First-principles data

ordered Al<sub>0.25</sub>Ga<sub>0.75</sub>P<sub>0.25</sub>As<sub>0.5</sub>Sb<sub>0.25</sub> [No. 1] | PBE+D3 | calculated widest gap near the Fermi level 0.418 eV | calculated gap between filled and empty levels 0.418 eV
gallium aluminum phosphide (Ga<sub>2</sub>AlP<sub>3</sub>) [No. 44] | r2SCAN | calculated widest gap near the Fermi level 1.910 eV | calculated gap between filled and empty levels 1.910 eV